Computed values

crystal; system; functional; remark; result
non-polar orthorhombic (Pbcn) HfO2 with C on 3.12% of the anion sites and compensating vacancies on 3.12% of the O sites; σ = 0, Hf32C2O60 supercell; r²SCAN+rVV10; -; volume per cation site 36.62 Å³
wurtzite-structure AlN containing 16.7 at.% gallium and 16.7 at.% lanthanum relative to total cations; zero external stress, single Al32Ga8La8N48 SQS cell, lowest-lying free (unconstrained) switching path found, 48-f.u. cell; r²SCAN+rVV10; -; "volume per cation site (at the transition state) 24.48 Å³; c/a ratio (at the transition state) 1.620; calculated band gap (at the transition state) 2.34 eV"
antipolar orthorhombic (Pbca) HfO2 with Y on 6.25% of the cation sites and Nb on 6.25% of the cation sites; clamped to the polar phase's (001) plane at -2% biaxial strain, in its own lowest orientation, one quasi-random Hf28Y2Nb2O64 cell; r²SCAN+rVV10; -; "volume per cation site 33.11 Å³; mean in-plane stress (positive if tensile) 0.4 GPa"
Al/Nb co-substituted Pca2₁ HfO2 (Al on 6.25% of cation sites, Nb on 6.25% of cation sites); epitaxial constraint: polar phase (001), biaxial strain +2%, orientation of lowest energy for this phase, 1 SQS, Hf28Al2Nb2O64; r²SCAN+rVV10; -; "volume per cation site 33.44 Å³; mean in-plane stress (positive if tensile) 4.9 GPa"
polar orthorhombic (Pca21) HfO2 with Ba on 6.25% of the cation sites and W on 6.25% of the cation sites; stress-free, one quasi-random Hf28Ba2W2O64 cell, uniform polarization reversal with the polar and spacer layers swapping roles; r²SCAN+rVV10; another path to the same state is lower; "volume per cation site (at the transition state) 35.39 Å³; calculated band gap (at the transition state) 3.02 eV"
wurtzite GaN with Mg on 6.25% of the cation sites and W on 2.08% of the cation sites; stress-free, one quasi-random Ga44Mg3WN48 cell, lowest unconstrained path found for polarization reversal in 48 formula units; r²SCAN+rVV10; -; "volume per cation site (at the transition state) 23.45 Å³; c/a ratio (at the transition state) 1.642; calculated band gap (at the transition state) 1.87 eV"
w-BeO:Zn with Zn at 33.3% of cation sites; stress-free, one Be32Zn16O48 SQS, homogeneous ferroelectric reversal along the path through the layered-hexagonal nonpolar reference; r²SCAN+rVV10; -; "volume per cation site (at the transition state) 17.94 Å³; c/a ratio (at the transition state) 1.699; calculated band gap (at the transition state) 3.40 eV"
polar Pca2₁ phase of HfO2 with 6.25 cat.% Y and compensating vacancies on 1.56% of O sites; (001) film with ε_xx = ε_yy = -2% in the film plane, one Hf30Y2O63 SQS supercell, homogeneous reversal, former spacer layers carrying the polarization afterwards and former polar layers acting as spacers; r²SCAN+rVV10; -; "volume per cation site (at the transition state) 32.53 Å³; calculated band gap (at the transition state) 4.22 eV"